Within DFT (PBEsol), Sn4Ge6S2Te5Se3 (Pm) is found to have a mean separation ⟨d⟩ between selenium and its 3 closest neighbors of 2.729 Å and a mean separation ⟨d⟩ between tellurium and its 3 closest neighbors of 2.866 Å.
Ag$_2$O$_{14}$SSe$_3$Ta$_2$ (Pm) was studied in HSE06+D3, where its mean separation ⟨d⟩ between selenium and its 3 closest neighbors equals 1.708 Å and its mean separation ⟨d⟩ between sulfur and its 3 closest neighbors equals 1.536 Å.
BaAg2VSeS3 (P1) was studied in DFT (PBEsol), where its mean separation ⟨d⟩ between selenium and its 3 closest neighbors equals 2.571 Å.
Within DFT (r2SCAN), PbCd3Se4 (Cm) is found to have a mean separation ⟨d⟩ between selenium and its 3 closest neighbors of 2.689 Å.
Within r2SCAN+rVV10, Co3NiSe8 (C2/m) is found to have a mean separation ⟨d⟩ between selenium and its 3 closest neighbors of 2.360 Å.
Within DFT (PBEsol), ordered PtTe$_{1.5}$Se$_{0.5}$ (Pmc2$_1$) is found to have a mean separation ⟨d⟩ between selenium and its 3 closest neighbors of 2.568 Å.
Nb$_2$Se$_6$W (C2/m) was studied in r2SCAN+D3(BJ), where its mean separation ⟨d⟩ between selenium and its 3 closest neighbors equals 2.592 Å.
Within r2SCAN+D3(BJ), In$_2$S$_4$Se (C2/m) is found to have a mean separation ⟨d⟩ between selenium and its 3 closest neighbors of 2.577 Å and a mean separation ⟨d⟩ between sulfur and its 3 closest neighbors of 2.520 Å.
Within r2SCAN+D3(BJ), TiPt3S3Se5 (Cm) is found to have a mean separation ⟨d⟩ between selenium and its 3 closest neighbors of 2.536 Å.
Zr2Ti2Se5S3 (Cm) was studied in r2SCAN+D3(BJ), where its mean separation ⟨d⟩ between selenium and its 3 closest neighbors equals 2.610 Å and its mean separation ⟨d⟩ between sulfur and its 3 closest neighbors equals 2.511 Å.
Within r2SCAN+D3(BJ), O$_2$S$_2$Sb$_4$SeTe (Cm) is found to have a mean separation ⟨d⟩ between selenium and its 3 closest neighbors of 2.771 Å and a mean separation ⟨d⟩ between tellurium and its 3 closest neighbors of 2.938 Å.
Ni$_2$S$_2$SeSn (C2/m) was studied in DFT (PBEsol), where its mean separation ⟨d⟩ between selenium and its 3 closest neighbors equals 2.383 Å and its mean separation ⟨d⟩ between sulfur and its 3 closest neighbors equals 2.237 Å.